First-principles data

compound  symmetry  measured  functional  result
Sc₄HfRh₅  P4/mmm  -  DFT (r2SCAN)  electron occupation of the 3d subshell per scandium atom 1.8; Sc 3d-band center vs. EF (occupied states) -2.84 eV; electron occupation of the 5d subshell per hafnium atom 2.9; Hf 5d-band center vs. EF (occupied states) -3.52 eV; electron occupation of the 4d subshell per rhodium atom 8.4; Rh 4d-band center vs. EF (occupied states) -3.16 eV
V2CoPt3  Cmmm  -  DFT (r2SCAN)  V/N 14.0 Å³ per atom
Mg₁₄GaAl  P6̄m2  -  DFT (r2SCAN)  elastic stiffness C11 75.1 GPa; elastic stiffness C12 30.0 GPa; elastic stiffness C13 24.1 GPa; elastic stiffness C33 79.9 GPa; elastic stiffness C44 18.2 GPa
InGa₂Sn₂  P4/mbm  -  DFT (r2SCAN)  density of states at the Fermi energy including spin-orbit interaction 0.49 per eV per atom
MgZr₅Ru₆  Immm  -  DFT (r2SCAN)  V/N 16.9 Å³ per atom
Sr₂ZnGa  Fm3̄m  -  DFT (r2SCAN)  mean Sr Bader volume 21.5 Å^3; mean Zn Bader volume 34.1 Å^3; mean Ga Bader volume 39.9 Å^3
La3AgSiSe7  P63  -  r2SCAN shifted to the HSE06 gap  real part of the refractive index at 589 nm with the electric field perpendicular to c 2.96; refractive index nc at 589 nm 2.89
CdS  P4₂/mnm  CdS (phase not stated): band gap 2.42 eV (direct, bulk)  hybrid DFT (HSE06)  calculated energy band gap 2.33 eV
GdMn₁₂  Imm2  -  DFT (r2SCAN)  formation energy per atom -0.01 eV per atom
Y₃FeCo₈  R3̄m  -  DFT (r2SCAN)  electron occupation of the 4d subshell per yttrium atom 2.3; Y 4d-band center vs. EF (occupied states) -2.48 eV; electron occupation of the 3d subshell per iron atom 6.7; Fe 3d-band center vs. EF (occupied states) -2.76 eV; electron occupation of the 3d subshell per cobalt atom 7.8; Co 3d-band center vs. EF (occupied states) -2.55 eV
Tl₂AgPdF₆  I4/m  -  DFT (r2SCAN)  magnetic moment at the Ag site -0.12 Bohr magnetons; magnetic moment at the Pd site 0.81 Bohr magnetons
Pd₉InSn₂  P4/mmm  -  DFT (r2SCAN)  L* 85; redness (a*) 1; CIELAB b* 3; C* (CIELAB color) 3
full-Heusler ScNi₂In  -  -  DFT (r2SCAN)  Im ε_inter at ħω = 3 eV 10; Im ε_inter at ħω = 5 eV 8.6
Ba₂Sr₃Al₅Sn  P6̄m2  -  DFT (r2SCAN)  optical reflectivity R at 450 nm 52 %; optical reflectivity R at 550 nm 50 %; optical reflectivity R at 633 nm 55 %; optical reflectivity R at 650 nm 55 %
Ag₆Au₅Ga  C2/m  -  DFT (r2SCAN)  minimum Au–Au interatomic distance 2.83 angstrom; Au–Ga nearest-neighbor distance 2.84 angstrom; minimum Ag–Ag interatomic distance 2.86 angstrom
La5V2O12  C2  -  r2SCAN+U  ΘCW 1.4 K